DFT results

Compound  Space group  Case  experiment  Method  Bulk modulus [GPa]
wurtzite GaN  P63mc  -  bulk modulus 188 GPa (hexagonal)  r2SCAN  197
SrBr2  Fm-3m  on the lattice of SrCl2  -  PBEsol  65
zinc-blende GaAs  F-43m  -  bulk modulus 75.5 GPa (300 K, adiabatic)  PBE  63
LaNdO3  No. 156  -  -  SevenNet-0+D3(BJ) (machine-learned potential)  118